tetragonal ordered Sc0.5Al0.5N [#123], (1 1 0) facet, 6.4 Å film / HSE / computed energy band gap 2.3 eV
rhombohedral NaNbO3 [#161] / SevenNet-l3i5 (machine-learned potential) / ΔHf -2.4 eV/atom; vs experiment: NaNbO3 (Pbcm): formation enthalpy = -1315.9 kJ/mol (298 K)
rhombohedral VCl3 [#148], sheet, 2 layers / PBE+D3(BJ) / work function φ 5.8 eV
cubic Ti2VPt [#225], silver-for-platinum substitution, 1 in 8 / GGA-PBE / DOS within ~0.4 eV of EF 0.999 states/eV per atom / spin polarization near the Fermi level -33.64 % / net magnetic moment of the simulation cell (spin only) 6.26 μ_B / maximum local spin moment 0.911 μ_B
monoclinic BiSb3Te6 [#6], sheet, 1 layer / PBE+D3(BJ) / electron effective mass m* 0.10 m0
Ga2AlNP2 [Cm], (010) surface, 5.5 Å film / PBE0@PBE / computed minimum vertical band gap 2.445 eV
trigonal ordered W0.5Mo0.5Se2 [#164], niobium-for-tungsten substitution, 25% Nb / LDA / computed highest occupied to lowest unoccupied eigenvalue gap 0.000 eV
tetragonal LiMnAsO4 [#82] / GGA-PBE / frequency of the lowest Γ-point optical mode (negative values denote imaginary frequencies) 149.0 cm-1